Simulation summary

trigonal CoZnCaF6 [P-31c] | r2SCAN+U | energy separation to the next valence band of the same spin 0.00 eV | absolute energy difference between the majority- and minority-spin VBMs 0.82 eV